crystal  space group  system  functional  remark  result
CrO9V3(10-1) slab  C2/c, no. 15  top layer O, then O, from the bulk band edges  DFT-HSE06  -  electron affinity 6.69 eV
Zn4InGaO7  P63/mmc  (10-10) surface, ending in Zn2GaO4 over Zn4In2O6  DFT-r2SCAN  -  filled surface states above valence top 0.62 eV; tensile surface stress averaged over directions 0.2 N/m
CdSb2(110) slab  Pna21, no. 33  top layer Cd, then CdSb2, from the bulk band edges  r²SCAN+rVV10  -  ionization potential 4.62 eV
Cu2CdGeSe2S2  C2  interstitial H, in the growth that favours it most  r²SCAN with HSE06 band edges  -  formation energy with Fermi level in mid gap 1.52 eV
B-tantalum(V) oxide  -  Ce atom occupying a Ta lattice site  DD-RSH-CAM  -  emission width at 300 K (electron capture at charge 0) 0.81 eV
Ag2SiO3  P212121  P on Si's site  DD-RSH-CAM  -  transition level above valence band (+1/0) 3.06 eV; transition level below conduction band (+1/0) 0.09 eV
tri-α-PbO2-type zinc tantalate  -  O self-interstitial  r²SCAN with HSE06 band edges  further charges may be stable  unpaired electrons (charge +3) 1; unpaired electrons (charge +1) 1; unpaired electrons (charge 0) 0.00; unpaired electrons (charge -2) 0.00
InBrF  C2/m  -  r²SCAN+rVV10  -  energy above hull 9 meV/atom; cohesive energy 3.40 eV/atom; density 4.66 g/cm³